Calculated properties

At the r2SCAN level, SnGe5Si2 (I-4, tetragonal) shows a lattice parameter a of 5.721 Å, a length of lattice vector c of 11.41 Å, a mass density of 4.786 g/cm^3, an average nearest-neighbor distance of 2.438 Å and a Ge–neighbour distance averaged over the 4 closest atoms of 2.478 Å.
According to mBEEF, a (001) film of Sc3BiTe2 (about 12 Å thick (on the ordered crystal's own axes)) has a WF of 3.3 eV.
According to HSE06, a neutral P interstitial in InAl3P4 (P-4m2) (64-atom cell, from the pure elements) (remark: doubtful: it includes the strain energy of another functional's geometry) has a formation energy E_f of 3.6 eV.
According to r2SCAN, Cd on the Zn site in La6CoZn2 (P-62m, hexagonal) (1 in 6) has a ΔE_sub of -0.2 eV.